Simulation summary

When a single He atom inserted into amorphous Ti37Al27C36 (no ZPVE, mean of per-cell values) is calculated with RPBE on rescaled r2SCAN geometries (remark: not checked against measurements; a cell of the glass isn't fully settled; the settled glass's own saddles weren't calculated, which makes the barrier unsure; for H in metallic glasses such barriers are mostly above the measured ones; a learned potential made the glass), the activation energy for permeation per atom, referenced to gaseous He is 2.84 eV.
We ran PBEsol on rescaled r2SCAN geometries on a single O atom inserted into amorphous Ru80P20 (no ZPVE, mean of per-cell values) (remark: not checked against measurements; for H in metallic glasses such barriers are mostly above the measured ones; a learned potential made the glass) and found that its permeability activation energy EΦ per atom referenced to ³O2(g) is 0.73 eV.
We ran RPBE on rescaled r2SCAN geometries on a single O atom inserted into amorphous Ru50Ti50 (in one cell, at the highest saddle of the easiest endless path, with nearby atoms Ti 1.91, Ti 1.96, Ti 2.04, Ru 2.13 Å away, without zero-point energy) (remark: not checked against measurements; for H in metallic glasses such barriers are mostly above the measured ones; a learned potential made the glass) and found that its permeability activation energy EΦ per atom referenced to ³O2(g) is -2.31 eV and its activation energy for diffusion is 1.40 eV.
We ran r2SCAN on an extra B atom in amorphous Al60Ti40 (in one cell, at the highest saddle of the easiest endless path, with nearby atoms Ti 2.08, Al 2.10, Al 2.13, Ti 2.14, Ti 2.14 Å away, without zero-point energy) (remark: not checked against measurements; a learned potential made the glass) and found that its activation energy of permeation per atom, relative to α-rhombohedral B is 1.11 eV and its activation energy for diffusion is 2.15 eV.
We ran PBEsol on rescaled r2SCAN geometries on a single S atom inserted into amorphous WN (no ZPVE, mean of per-cell values) (remark: not checked against measurements; an unconverged hop may be higher; for H in metallic glasses such barriers are mostly above the measured ones; a learned potential made the glass) and found that its permeability activation energy EΦ per atom referenced to ³S2(g) is 3.26 eV.
When a single O atom inserted into amorphous Ni50Zr50 (single cell, highest saddle of the easiest percolating path, neighbours Ni 1.92, Zr 2.06, Zr 2.10, Zr 2.17 Å, no ZPE) is calculated with PBEsol on rescaled r2SCAN geometries (remark: not checked against measurements; for H in metallic glasses such barriers are mostly above the measured ones; a learned potential made the glass), the permeability activation energy EΦ per atom referenced to ³O2(g) is -3.45 eV.
We ran PBEsol on rescaled r2SCAN geometries on a single O atom inserted into amorphous Ti47N33O20 (single supercell, highest TS on the easiest percolation path, d(Ti) = 2.02, 2.02, 2.28 Å, w/o ZPE) (remark: not checked against measurements; a cell of the glass isn't fully settled; the settled glass's own saddles weren't calculated, which makes the barrier unsure; one hop may have a higher saddle; exchange with the host's own atoms wasn't searched, and may be easier; for H in metallic glasses such barriers are mostly above the measured ones; a learned potential made the glass) and found that its permeability activation energy EΦ per atom referenced to ³O2(g) is -2.23 eV.
We ran PBEsol on rescaled r2SCAN geometries on a single B atom inserted into amorphous WN (one supercell, at the highest saddle point of the lowest-barrier percolating path, neighbors N 1.43, W 2.11, W 2.43, W 2.55, W 2.59, W 2.69 Å, no zero-point energy) (remark: not checked against measurements; one hop may have a higher saddle; an unconverged hop may be higher; for H in metallic glasses such barriers are mostly above the measured ones; a learned potential made the glass) and found that its activation energy of permeation per atom, relative to α-rhombohedral B is 1.74 eV.
When a single H atom inserted into amorphous Cu60Zr40 (single cell, highest saddle of the easiest percolating path, neighbours Cu 1.67, Zr 2.07, Zr 2.14, Zr 2.33 Å, no ZPE) is calculated with RPBE on rescaled r2SCAN geometries (remark: the same calculation in r2SCAN missed its lab check on diffusion barriers; for H in metallic glasses such barriers are mostly above the measured ones; a learned potential made the glass), the Ea for permeation from H2(g) per atom is 0.08 eV and the activation energy for diffusion is 0.76 eV.
When a single Cl atom inserted into amorphous Ta4N (in one cell, highest saddle point of the easiest endless diffusion path, with Ta neighbours at 2.26, 2.26, 2.40 and 2.44 Å, ZPE neglected) is calculated with r2SCAN (remark: not checked against measurements; for H in metallic glasses such barriers are mostly above the measured ones; a learned potential made the glass), the Ea for permeation from Cl2(g) per atom is 2.08 eV.
When a single H atom inserted into amorphous W4N (single supercell, highest TS on the easiest percolation path, d(W) = 1.85, 1.87, 1.88 Å, w/o ZPE) is calculated with RPBE on rescaled r2SCAN geometries (remark: not checked against measurements; for H in metallic glasses such barriers are mostly above the measured ones; a learned potential made the glass), the Ea for permeation from H2(g) per atom is 0.69 eV and the activation energy for diffusion is 0.79 eV.
We ran r2SCAN on a single S atom inserted into amorphous Ta4N5 (no ZPVE, mean of per-cell values) (remark: not checked against measurements; leaves out a cell with no converged saddle; for H in metallic glasses such barriers are mostly above the measured ones; a learned potential made the glass) and found that its permeability activation energy EΦ per atom referenced to ³S2(g) is 2.66 eV.
We ran r2SCAN on a single N atom inserted into amorphous W2C (in one cell, at the highest saddle of the easiest endless path, with nearby atoms W 2.04, W 2.05, W 2.07, W 2.32, W 2.37, W 2.56 Å away, without zero-point energy) (remark: not checked against measurements; for H in metallic glasses such barriers are mostly above the measured ones; a learned potential made the glass) and found that its Ea for permeation from N2(g) per atom is 1.65 eV.
When a single N atom inserted into amorphous Ru72B28 (no ZPVE, mean of per-cell values) is calculated with RPBE on rescaled r2SCAN geometries (remark: not checked against measurements; an unconverged hop may be higher; for H in metallic glasses such barriers are mostly above the measured ones; a learned potential made the glass), the Ea for permeation from N2(g) per atom is 2.21 eV.
We ran PBEsol on rescaled r2SCAN geometries on a single Br atom inserted into amorphous Ti42Si8N50 (in one cell, at the highest saddle of the easiest endless path, with nearby atoms Ti 2.33, Si 2.39, Ti 2.49, Ti 2.55, N 2.60, N 2.65, N 2.66 Å away, without zero-point energy) (remark: not checked against measurements; an unconverged hop may be higher; for H in metallic glasses such barriers are mostly above the measured ones; a learned potential made the glass) and found that its Ea for permeation from Br2(g) per atom is 3.22 eV.
We ran r2SCAN on a single B atom inserted into amorphous Ti37Al27C36 (no ZPVE, mean of per-cell values) (remark: not checked against measurements; for H in metallic glasses such barriers are mostly above the measured ones; a learned potential made the glass) and found that its activation energy of permeation per atom, relative to α-rhombohedral B is 1.47 eV.